DFT results

1. a Se vacancy with added NH near the interface of amorphous HfO2 on monolayer WSe2, 1.6 Å into the monolayer WSe2 from interface 1: TASK (remark: one site in one model; a metastable level in HSE06; the passivant doesn't stay bonded at the defect; the same calculation in HSE06 missed its lab check) transition level above valence band of monolayer WSe2 (-1/-2) 1.28 eV
2. an O vacancy near the interface of amorphous Al2O3 on monolayer WSe2, 4.3 Å into the amorphous Al2O3 from interface 2, at a site bonded to 3 Al: TASK (remark: one site in one model; one charge is only metastable; includes a wider rearrangement of the stack; the defect moves or rebonds away from this site; not converged with the cell's size; a lower structure may be missing; the same calculation in HSE06 missed its lab check) transition level above valence band of monolayer WSe2 (+2/+1) 3.03 eV, transition level above valence band of monolayer WSe2 (+2/0) 2.23 eV